Task: estimate the HSE06+D3 result for CdZnTeSe (R3m).
Answer: net magnetization 0.00 Bohr magnetons per atom

As measured, Zn2TiO4 (spinel, Fd-3m) has a density of 5.12 g/cm³.
Task: estimate the r²SCAN+rVV10 result for tetragonal Zn$_2$TiO$_4$.
Answer: ρ 5.39 g/cm^3, energy above the convex hull of competing phases 7 meV per atom and atomisation energy per atom 5.22 eV atom⁻¹

Q: What does r2SCAN give for a MnFe$_2$B$_4$(112) slab (Immm)?
A: The work function is 5.02 eV.

Task: estimate the r2SCAN result for Zn$_2$TeS (I$\bar{4}$2d).
Answer: compression modulus 62 GPa

Q: What does rev-vdW-DF2 give for Sb$_4$Te$_3$ (R$\bar{3}$m)?
A: The ρ is 6.38 g/cm^3, the energy above the convex hull of competing phases is 4 meV per atom and the DOS(E$_F$) is 0.03 per eV per atom.

Task: estimate the r2SCAN result for BiGaO3 (Pcca).
Answer: κ$_L$ along the highest-κ direction at 300 K (r2SCAN, BTE) 4.02 W m-1 K-1

Task: estimate the the Boltzmann equation for a metal (on r²SCAN's electron-phonon coupling, with PBEsol's spin-orbit correction) result for W$_3$Al$_2$Si$_4$ (C2).
Answer: electronic mean free path ℓ at T = 300 K from r²SCAN, with any spin–orbit coupling correction included 6.0 nm, ρ$_{ph}$(300 K) 49.44 micro-ohm cm, r2SCAN resistivity of a square wire of width 8 nm at 300 K, including any spin-orbit correction 39.4 micro-ohm cm, electron Drude lifetime τ$_D$ at T = 300 K from r2SCAN, with spin–orbit correction if any 13.3 fs, resistivity anisotropy ρ$_{max}$/ρ$_{min}$ (r2SCAN, with any spin-orbit correction) 3.01 and electrical resistivity due to phonon scattering at 300 K in the direction of highest conductivity (r²SCAN plus any spin-orbit coupling correction) 29.27 micro-ohm cm

Task: estimate the r²SCAN+rVV10 result for a Sc$_7$P$_3$(0001) slab (P6$_3$mc).
Answer: surface energy per unit area 1.50 J/m2

As measured, LaO (Fm-3m) has a resistivity of 270 μΩ cm (NaCl type, 300 K).
Q: What does PBEsol give for rock-salt LaO?
A: The room-temperature resistivity is 15.2 micro-ohm cm.

Q: What does phonons at Γ and the response to a field (r²SCAN+rVV10) give for Mg$_2$CdZn$_2$Te$_5$ (I$\bar{4}$m2)?
A: The static dielectric constant ε$_s$ (AMSET input) is 9.1 and the effective PO phonon energy ħω_PO is 26 meV.

Q: What does r2SCAN give for Th5Pd2 (C2/c)?
A: The unscreened plasma frequency ω$_p$ from the r²SCAN functional is 2.43 eV, the 300 K resistivity of 8-nm-wide square nanowires calculated with the r²SCAN functional is 171.4 micro-ohm cm, the r2SCAN electron-phonon resistivity at 77 K in the Ziman approximation is 36.00 micro-ohm cm, the Drude momentum relaxation time at T = 300 K calculated with r²SCAN is 5.3 fs, the temperature coefficient of the phonon-limited resistivity at 300 K in r2SCAN is 0.339 % per K and the resistivity ratio of the least conductive to the most conductive direction at the r2SCAN level is 1.25.

Q: What does r2SCAN give for Mg$_3$WO$_6$ (P2$_1$/c)?
A: The modulus of elasticity in shear is 90 GPa and the Young's modulus is 228 GPa.

Q: What does r²SCAN, for the best-conducting or the mean polarisation give for KPtIn$_6$ (P4/mmm)?
A: The lowest plasmon energy for the electric field along the most conductive direction or averaged over directions is 11.08 eV.

Task: estimate the r2SCAN result for a NiAs-type ScTe(10$\bar{1}$0) slab.
Answer: surface energy per unit area 0.64 J/m2

Task: estimate the r²SCAN+rVV10 result for NaAsTe$_2$ (C2).
Answer: modulus of elasticity in shear 10 GPa and Young's modulus 27 GPa

As measured, NiMnF6 (R-3) has a saturation moment per atom of 0.569 μB (LiSbF6 type, 4.2 K, magnetization vs 1/H).
Q: What does r²SCAN+U give for NiMnF6 (R-3)?
A: The maximum on-site magnetic moment is 2.56 μB, the saturation magnetic polarisation J$_s$ is 0.64 T and the magnetic energy difference ΔE = E$_{other}$ − E$_{FM}$ (lowest-energy other order) is 5 meV per magnetic atom.